With HSE06, we obtain for Au on Si's site next to interstitial Li in diamond cubic Si (Fd-3m) (charge -1, spin 1/2, about C1 symmetry, nucleus: Si with 4 Si at 2.35 to 2.37 Å, 5.88 Å from the atom with the most spin) (remark: the isotropic part lacks core polarization) a Fermi-contact hyperfine coupling a for silicon-29 of -22.6 MHz and an axial spin-dipolar term b of the ²⁹Si A-tensor (A∥ = a_iso + 2b) of -3.56 MHz.

Calculations on C on Si's site next to C on Si's site in 3C-SiC (F-43m) (3C polytype, charge +1, spin 1/2, about Cs symmetry, nucleus: Si with 4 C at 1.87 to 1.90 Å, 1.9 Å from the atom with the most spin, mean of 2 alike) with r2SCAN on HSE06 geometries (remark: the isotropic part lacks core polarization) yield a Fermi-contact hyperfine coupling a for silicon-29 of 32.2 MHz and an axial spin-dipolar term b of the ²⁹Si A-tensor (A∥ = a_iso + 2b) of 0.84 MHz.